First-principles data

Within r2SCAN on HSE06 geometries, the Mg-vacancy pair (Mg_Al–Vac_Al) in alpha-Al2O3 (charge -1, spin 1/2, about C1 symmetry, nucleus: O with 3 Al at 1.86 to 1.92 Å, with the most spin) (remark: the ground state is unsure) is found to have an e²qQ/h for ¹⁷O of -11.4 MHz and a Voronoi atomic spin population ρ of 0.701 electrons. the gas-phase dissociation SiHMe3 → SiMe3 + H was studied in ωB97M-V//ωB97X-D3(BJ) (remark: not checked against measurements), where its BDE at 0 K equals 4.05 eV. Within r2SCAN on r2SCAN+rVV10 geometries, a free-standing (011) film of 8 cation layers cut from monoclinic (P21/c) ZrO2 (in-plane lattice relaxed, with areas as cut, bare) (remark: not checked against measurements) is found to have a γ_surf (mean of both faces) of 1.57 J/m2, a relative energy ΔE referenced to monoclinic P21/c bulk of 464.6 meV per cation and a magnitude of the vacuum-level step across the film of 0.00 eV. One NH3 molecule in Si27C18O45H54 supercell representing low-k OSG (SiCOH) with 2 terminal methyls per 3 Si (saddle point at one cell's diffusion bottleneck, centred 1.82 Å from the closest atom of the pristine glass, with a shortest contact of 2.22 Å (H–H)) was studied in r2SCAN+rVV10 (remark: the glass is a bond-switching model), where its guest harm. vib. freq. (7th highest, glass fixed) equals 300 cm⁻¹, its guest harm. vib. freq. (8th highest, glass fixed) equals 200 cm⁻¹, its guest harm. vib. freq. (9th highest, glass fixed) equals 180 cm⁻¹, its guest harm. vib. freq. (10th highest, glass fixed) equals 140 cm⁻¹ and its guest harm. vib. freq. (11th highest, glass fixed) equals 110 cm⁻¹. polar orthorhombic (Pca21) HfO2 with Si on 6.25% of the cation sites ((111) film at +1% biaxial strain, one quasi-random Hf30Si2O64 cell, uniform polarization reversal with oxygen crossing the cation planes, through Pbcm) was studied in DFT-r2SCAN (remark: not checked against measurements), where its barrier height for polarization switching equals 216.9 meV per formula unit, its ΔE(reversed − initial), same dopant site occupancy equals 3.2 meV per formula unit and its spontaneous polarization Ps (half the switched charge along c) equals 86.3 μC/cm². Within DFT-r2SCAN, an O atom (bonded to 3 Ga; 2.77 Å from the defect) at an O vacancy (charge 0; the missing O was bonded to 2 Ga and 2 Zn; nearest metals Ga at 1.5 Å, Zn at 1.8 Å, Zn at 1.9 Å, Ga at 2.4 Å and Zn at 3.5 Å) in non-crystalline InGaZnO4 formed by cooling at 3 kelvin per picosecond (remark: not checked against measurements; a learned potential made the glass; with the core hole its sign may differ) is found to have an O 1s binding energy shift without final-state effects, relative to the O average in the defect-free film of 0.60 eV and an O 1s binding energy shift in the initial-state approximation, relative to the same atom without the defect of -0.11 eV. undoped tetragonal HfO2 (P42/nmc) with charge-uncompensated vacancies on 1.56% of O sites (Hf32O63 cell, energetically most favorable orientation of this phase when held to the polar phase's (001) plane at 0% equibiaxial strain) was studied in DFT-PBEsol (remark: the same calculation in r2SCAN+rVV10 missed its lab check; functionals disagree widely), where its one third of the trace of the static dielectric tensor at fixed strain equals 97.5, its static permittivity normal to the film at fixed strain, with its fourfold axis in the film's plane equals 141.2, its minimum principal value of the static relative permittivity tensor at fixed strain equals 17.8, its intermediate principal static dielectric constant at constant strain equals 133.5 and its highest principal static relative permittivity at constant strain equals 141.2. Within ωB97M-V//r2SCAN+rVV10, the reaction N-H* + Si3H8 → N-SiH(SiH3)2* + H2 on a-Si2N2O with NH2, OH and NH surface densities of 1.7, 3.4 and 3.4 nm⁻² (1.18 nm² of surface per supercell) (remark: not checked against measurements; its edge-sharing tetrahedra may be unusually reactive; one patch of a glass that a learned potential made; the slab has a lower form) is found to have a ΔE_rxn (separated reactants → adsorbed products) of -0.78 eV, a reaction energy between isolated reactants and isolated products of -0.73 eV and a product desorption energy of 0.04 eV. Within DD-r2SCAN, Si on Y's site in cubic Y2O3 [Ia-3] (in its lowest form at each charge) (remark: not checked against measurements) is found to have a lowest diagonal component of the elastic dipole tensor in its principal axes, for charge state -1 and a Fermi level at the valence band edge (positive if it swells the crystal) of -8.2 eV, an intermediate principal double-force moment of the defect (elastic dipole, positive = expansive), charge -1, Fermi level at the top of the valence band of -4.5 eV and a largest principal value of the elastic dipole tensor in charge state -1 with the Fermi level at the VBM (positive for lattice expansion) of 10.3 eV. Mo(PF3)6* → Mo(PF3)5* + PF3* on Si-terminated Mo3Si(110) was studied in harmonic transition-state theory on RPBE//rev-vdW-DF2, where its log10 of the reactive uptake coefficient per gas-surface collision at T = 300 °C equals -21.9. A Ti interstitial in cadmoselite (CdSe) (chemical potentials referenced to the elemental phases) was studied in rev-vdW-DF2 with HSE06 band edges (remark: a lower state may be missing; not checked against measurements), where its defect formation energy at mid-gap equals 0.28 eV and its equilibrium charge state for a mid-gap Fermi level equals 2 e. Within ωB97X-D3(BJ), gaseous Nb(NH2)4⁻ (triplet, anion of: tetraamidoniobium) (remark: a ground state's spin is unsure; the ion is at best metastable) is found to have a zero-point vibrational energy of 2.636 eV. The reaction Ni(CH3COO)* + CH3COOH(g) → Ni(CH3COO)2* + H* (on O) at a top Ni atom (originally bonded to 5 O) on (100)-oriented NiO with a clean surface (periodic surface cell, 1.38 nm² in area) was studied in RPBE//r2SCAN+rVV10 (remark: not checked against measurements), where its ΔE of ligand uptake equals 0.21 eV. Within DD-RSH-CAM, interstitial Ag in wurtzite AlN [P63mc] (remark: a lower state may be missing; this method missed its lab check on levels) is found to have a free-to-bound emission linewidth at 300 K (electron capture in charge state +2) of 0.61 eV. Within LC-ωPBE-D3(BJ)/SMD//B3LYP-D4, the aqueous cleavage of the Si-N bond of Si(NH2)3-N(SiH3)2 (a cluster model of silicon nitride) by water (helped by NH4⁺) (3 additional explicit H₂O, etchant at 1 mol L⁻¹, associative reaction path) (remark: this method missed its lab check) is found to have a Gibbs energy of the seventh transition state relative to the separated reactants (Si-N breaks, 25 °C) of 17.4 kJ/mol and a Gibbs energy ΔG of the post-reactive complex relative to the reactants at infinite separation (25 °C) of -64.8 kJ mol⁻¹. Within DFT-r2SCAN, Hf impurity at the Sigma 3 (112) symmetric tilt boundary about [1-10] in bcc Mo (one impurity atom per 0.73 nm²) (remark: only its sign was checked against measurements) is found to have an effect of solute on work of separation, per solute atom, Rice-Wang (positive = cohesion-enhancing, negative = embrittling), ground-state solute site on either fracture surface of -0.51 eV and an areal change in separation energy caused by the solute, for the most favorable site on either fracture surface of -0.11 J/m2. the electron-impact fragmentation of SbBr2(NH2) gas into the cation SbBr(NH2)⁺ and the atomic anion Br⁻ was studied in PBE0-D3(BJ)//ωB97X-D3(BJ) (remark: not checked against measurements), where its thermodynamic energy threshold E_thr at 0 K equals 6.90 eV. an isolated pair of neutral Be and K atoms (lowest electronic state found, relative to the separate atoms) was studied in scalar-relativistic r2SCAN (remark: not checked against measurements), where its interaction energy at a separation of 0.07 Å equals 9809.0 eV, its interaction energy at a separation of 0.1 Å equals 5827.4 eV, its interaction energy at a separation of 0.125 Å equals 4112.9 eV, its interaction energy at a separation of 0.15 Å equals 3059.1 eV, its interaction energy at a separation of 0.2 Å equals 1871.1 eV and its interaction energy at a separation of 0.25 Å equals 1227.8 eV. Within transition-state theory on ωB97M-V//r2SCAN+rVV10, the reaction MoCl5 → MoCl4* + Cl* on amorphous HfO2 surface with an OH density of 6.7 nm⁻² (supercell area 1.19 nm², p_gas = 10 Pa) (remark: r2SCAN+rVV10 missed its lab check on sticking probabilities; includes a rearrangement of the surface; one patch of a glass that a learned potential made; other bonds change too) is found to have a log₁₀ of the net reaction rate per surface site (s⁻¹) at 150 °C, side reactions ignored of 4.2, a log₁₀ of the net reaction rate per surface site (s⁻¹) at 250 °C, side reactions ignored of 4.1, a log₁₀ of the net reaction rate per surface site (s⁻¹) at 350 °C, side reactions ignored of 4.1 and a log₁₀ of the net reaction rate per surface site (s⁻¹) at 450 °C, side reactions ignored of 4.1. Within PBE0-D3(BJ), the gas-phase reaction Fe(Me-amd)2 + H2O → Fe(OH)(Me-amd) + HMe-amd (Me-amd: N,N'-dimethylacetamidinato) (remark: not checked against measurements; a ground state's spin is unsure) is found to have a reaction enthalpy ΔHr at T = 298 K of 32.9 kJ mol⁻¹ and a reaction entropy at a temperature of 298 K and a pressure of 1 bar of 34 J/(mol K). Within PBE0-D3(BJ)//ωB97X-D3(BJ), gaseous RhCp(C4H6) (name: (butadiene)(cyclopentadienyl)rhodium) (remark: not checked against measurements) is found to have a vertical ionization energy of 7.18 eV and an adiabatic ionisation energy of 6.73 eV. Within DFT-r2SCAN, Al [Fm-3m] (tensile loading in the [100] direction, uniaxial stress state) (remark: past the first instability in r2SCAN) is found to have an effective elastic modulus of the slowest sound wave at tensile strain ε = 20% of 3.4 GPa, an effective elastic modulus of the slowest sound wave at tensile strain ε = 22.5% of 0.1 GPa and an effective elastic modulus of the slowest sound wave at tensile strain ε = 25% of -2.3 GPa. One impact of a neutral 35 eV Ar atom on Si(100)-2×1 fully covered by F-Si-Si-F dimers (incident along the normal, aimed at a point 0.1 Å from the highest Si atom, on a line that passes 0.59 Å from F 1.5 Å above the top and 0.10 Å from Si at the top, slab at 0 K) was studied in RPBE on r2SCAN geometries (remark: not checked against measurements; one trajectory, not a mean), where its energy of the relaxed post-impact slab and all outgoing species at rest, relative to the initial slab plus the isolated projectile equals 3.36 eV. the gas-phase reaction [Be(NEtMe)2]2 → 2 Be(NEtMe)2 was studied in r2SCAN-D4//PBE0-D3(BJ) (remark: not checked against measurements), where its dissociation enthalpy at 298 K equals 215.3 kJ mol⁻¹.